{"compound": "La4Ga6O15", "space_group": "#46", "method": "DD-r²SCANH with spin-orbit coupling", "calculated band gap [eV]": 5.90}
{"compound": "ZrReSi", "space_group": "Pnma", "method": "r2SCAN", "magnetic moment [μB per atom]": 0.00}
{"compound": "Cu2InBS4", "space_group": "#82", "method": "an optimally tuned hybrid (PBE-based, with a spin-orbit correction)", "calculated excess of the least direct gap over the band gap, by the optimally tuned hybrid [eV]": 0.00}
{"compound": "Ir4Zn3Si", "space_group": "Im-3m", "method": "r2SCAN", "magnetic moment [μB per atom]": 0.00}